Simulation summary

When O-deficient site (V_O) with added S close to the a-HfO2/a-InGaZn4O7 interface (at a depth of 0.2 Å in amorphous HfO2 from interface 1) is calculated with r2SCAN meta-GGA (remark: one site in one model; the defect moves or rebonds away from this site; a lower structure may be missing; the passivant doesn't stay bonded at the defect; includes a wider rearrangement of the stack; an unsure charge correction; its depth differs with its charge; not checked against measurements), the reaction energy of passivation against elemental orthorhombic S8 (negative if exothermic), E_F at gap center of a-InGaZn4O7 is -1.07 eV and the passivation reaction energy ΔE (reactant H2S, product H2, negative if exothermic), E_F at amorphous InGaZn4O7 midgap is -0.79 eV.
When an N vacancy with added S near the Al2O3/GaN(0001) interface (Al2O3/GaN interface 1, gallium-polar (0001) orientation of the GaN, 1.5 Å into the GaN) is calculated with HSE06 hybrid DFT (remark: one site in one model; the defect moves or rebonds away from this site; includes a wider rearrangement of the stack; not checked against measurements), the passivation reaction energy (negative if exothermic) exchanging atoms with orthorhombic S8 (Fermi level at mid-gap of GaN) is -1.31 eV and the passivation reaction energy (negative if exothermic) from H2S, releasing H2 (Fermi level at mid-gap of GaN) is -0.89 eV.